Calculated properties

compound & system & functional & remark & result \\
\hline
free-standing (001) slab of polar orthorhombic (Pca21) ZrO$_{2}$ with 8 cation layers & polar axis c, with 1 × (F⁻ added on the positive face and O replaced by F on the negative face) per 27 Å² cell & r²SCAN+rVV10 & not checked against measurements & average nearest-neighbour bond length in cation plane 7 starting from the polarisation's positive face 2.149 Å; average nearest-neighbour bond length in cation plane 8 starting from the polarisation's positive face 2.101 Å \\
isolated slab with 8 metal-atom layers built from bulk P42/nmc Hf$_{0.5}$Zr$_{0.5}$O$_{2}$ in the (101) orientation & indexed on a 3.6 × 3.6 × 5.2 Å cell, Hf and Zr in alternate planes, in-plane lattice relaxed, with areas as cut, bare & r²SCAN+rVV10 & not checked against measurements & mean cation–anion bond length in cation layer 7 (numbered from the higher-vacuum-level side) 2.153 Å; mean cation–anion bond length in cation layer 8 (numbered from the higher-vacuum-level side) 2.163 Å \\
free-standing (001) slab of polar orthorhombic (Pca21) HfO$_{2}$ with 8 cation layers & polar axis c, with 1 × (OH⁻ added on the positive face and H⁺ added on the negative face) per 26 Å² cell & r²SCAN+rVV10 & not checked against measurements & average nearest-neighbour bond length in cation plane 7 starting from the polarisation's positive face 2.131 Å; average nearest-neighbour bond length in cation plane 8 starting from the polarisation's positive face 2.095 Å \\